{"formula": "ordered Hf0.5Ti0.5Cl4", "sg": "#3", "xc": "PBE+D3(BJ)", "nearest-neighbor distance averaged over Cl atoms [Å]": 2.339}
{"formula": "RbAuCl3", "sg": "C2/m", "xc": "r²SCAN", "nearest-neighbor distance averaged over Cl atoms [Å]": 2.317}
{"formula": "K2PdBrCl3", "sg": "#38", "xc": "GGA-PBEsol", "nearest-neighbor distance averaged over Cl atoms [Å]": 2.298}
{"formula": "K2PdBr3Cl", "sg": "Amm2", "xc": "GGA-PBEsol", "nearest-neighbor distance averaged over Cl atoms [Å]": 2.311}